Computed values

crystal & system & theory & remark & quadrupole coupling eQVzz/h of ⁹¹Zr [MHz] \\
\hline
baddeleyite (ZrO₂) & Cl_O-C_O complex, charge -2, spin 1/2, on the O site with 4 Zr at a mean 2.21 Å and the O site with 3 Zr at a mean 2.09 Å, about C1 symmetry, nucleus: Zr with 6 O at 2.11 to 2.28 Å and 1 Cl at 2.41 Å, with the most spin & DD-PBE0 on HSE06 geometries & not checked against measurements & -23.9 \\